Computed values

hexagonal Cu4Ge2Ti3 (10-10) [P-62m, hexagonal], 5.3 Å film / HSE06 / electronic DOS in a window of about ±0.2 eV centered on the Fermi energy: 0.593 states/eV per atom
monoclinic Al7Co2Fe2 (0 1 0) [C2/m, monoclinic], 3.7 Å film / MS1 / electronic DOS in a window of about ±0.2 eV centered on the Fermi energy: 0.537 states/eV per atom / spin polarisation near the Fermi level: -5.69 % / maximum site-projected spin moment: 2.067 μ_B
WRh2Co, (100) film, about 8 Å thick ({0001} on the underlying hexagonal axes), with Ir for the outermost Co / r2SCAN / electronic DOS in a window of about ±0.2 eV centered on the Fermi energy: 0.637 states/eV per atom / spin polarisation near the Fermi level: -14.86 % / maximum site-projected spin moment: 1.642 μ_B
Sc3Ta2NbC6 [C2/m], (010) surface, 4.8 Å film / HSE06 / electronic DOS in a window of about ±0.2 eV centered on the Fermi energy: 0.302 states/eV per atom
Al2Mg2Zn3, (010) surface slab, about 10 Å thick (on the ordered crystal's own axes) / r2SCAN / electronic DOS in a window of about ±0.2 eV centered on the Fermi energy: 0.413 states/eV per atom
tetragonal MoV8 (1 0 0) [I4/mmm, tetragonal], 4.5 Å film / r2SCAN+SOC / electronic DOS in a window of about ±0.2 eV centered on the Fermi energy: 0.887 states/eV per atom
TiV5, (110) film, about 14 Å thick ({211} on the underlying cubic axes) / HSE06 / electronic DOS in a window of about ±0.2 eV centered on the Fermi energy: 0.919 states/eV per atom
Ag5Al, (10-10) film, about 9 Å thick ({11-20} on the underlying hexagonal axes), with Au for the outermost Ag / HSE03 / electronic DOS in a window of about ±0.2 eV centered on the Fermi energy: 0.242 states/eV per atom